## CdZnTe2 (P3m1, #156)
r2SCAN and r2SCAN+rVV10 results
electronic permittivity: 7.53
ionic permittivity: 2.70
refractive index: 2.74
birefringence: 0.045
reflectance below the gap: 0.217
electronic polarisability: 20.5 Å³ per formula unit

## Ba2PbUO6 (Fm-3m, #225)
r2SCAN + SOC results
remark: The undoped crystal's own electrons and holes change the coefficient by 10 μV/K or more up to 10¹⁸ per cm³ at 900 K, and the second set's often at heavier doping and lower temperature too. Those values hang on the gap, and on giving electrons and holes the same relaxation time. r2SCAN usually makes a gap too narrow. HSE06 gives these bands a gap of 2.46 eV
undoped Seebeck coefficient (600 K): 1010 μV/K
undoped Seebeck coefficient (900 K): 705 μV/K